First-principles data

Formula & Symmetry & System & Method & Remark & Result \\
\hline
interstitial carbon near the interface between Si$_4$O$_5$N$_2$ and Si(001) & - & 0.7 Å into the Si from interface 2, bonded to 1 H + 3 Si at charge +2, bonded to 3 Si at charge -2 & HISS & one site in one model; one charge is only metastable; includes a wider rearrangement of the stack; its rebonding leaves an atom further out short of a bond; the same calculation in HSE06 missed its lab check & E$_t$ − E$_v$ (0/-1), Si 1.54 eV \\
ZrSi$_2$ (zirconium disilicide) & #63 & $\mathrm{F_{i}}$ migration & PBEsol on rescaled r2SCAN geometries & not checked against measurements & E$_m$ in the (010) plane (w/o ZPE) 0.41 eV; migration energy E$_m$ within the (010) plane including r2SCAN ZPE 0.38 eV \\